orthorhombic Hf₆ZrNb (space group Amm2, No. 38) was studied in DFT (r2SCAN), where its volume per atom equals 22 Å3/atom.